DFT results

| compound | space group | functional | (ρλ)_c [10⁻¹⁶ Ω m²] |
|---|---|---|---|
| trigonal MoRu3TaTi | P3m1, No. 156 | GGA-PBEsol | 8.622 |
| tetragonal Al2GaTa | I4/mmm, No. 139 | r²SCAN | 63.84 |